{"formula": "orthorhombic RbAg3Al2", "sg": "Cmcm", "case": "P_i", "xc": "r2SCAN meta-GGA", "change of the cell's net moment with one P atom added [μB]": 0.00}
{"formula": "tetragonal KAu2Bi4", "sg": "P42/mnm", "xc": "r2SCAN+rVV10", "bulk modulus [GPa]": 55}
{"formula": "rhombohedral Al3O3N", "sg": "R-3m", "case": "F_i", "xc": "r2SCAN meta-GGA", "remark": "may include the filling of a band", "binding energy of one added F atom [eV]": -0.43}
{"formula": "orthorhombic K2Ag2GeS4", "sg": "Fddd", "xc": "HSE06 hybrid DFT", "calculated least direct gap [eV]": 2.80}
{"formula": "orthorhombic Sm4O4Se3", "sg": "Amm2", "case": "(1 0 0) surface plane, against: Si", "xc": "HSE06, as a correction to r2SCAN+rVV10", "remark": "a learned potential puts a cut that couldn't be used 0.13 J/m² lower; 4f levels left out", "ionisation energy by HSE06 [eV]": 5.20, "electron affinity by HSE06 [eV]": 3.14}
{"formula": "Bi4B6O15", "sg": "C2/c", "xc": "r2SCAN+rVV10", "density [g/cm³]": 7.43, "energy above competing phases [meV/atom]": -6, "cohesive energy [eV/atom]": 5.81}
{"formula": "ScTe2", "sg": "P-3m1", "xc": "vdW-DF3-opt2", "net magnetic moment [μB/atom]": 0.0}
{"formula": "orthorhombic Cd2ZnS3", "sg": "Imm2", "case": "Ag_Zn", "xc": "the study of a defect (r2SCAN, against HSE06's band edges, with one trapped carrier's self-interaction removed)", "defect's formation energy in mid-gap, under the growth that favours it [eV]": 0.56}
{"formula": "orthorhombic Sc3GeS2", "sg": "Immm", "xc": "r2SCAN meta-GGA", "density [g/cm³]": 3.99, "energy above competing phases [meV/atom]": -11, "cohesive energy [eV/atom]": 5.41, "states at Fermi level [per eV per atom]": 0.29}
{"formula": "HfMoTc", "sg": "Imma", "case": "(301) surface", "xc": "r2SCAN meta-GGA", "work function [eV]": 3.9}
{"formula": "rhombohedral Hf2TiN2", "sg": "R-3m", "xc": "r2SCAN meta-GGA", "formation energy [eV/atom]": -1.6}
{"formula": "tungsten aluminum boride MAB phase", "case": "(1 1 1) surface plane", "xc": "r2SCAN meta-GGA", "work function [eV]": 4.4}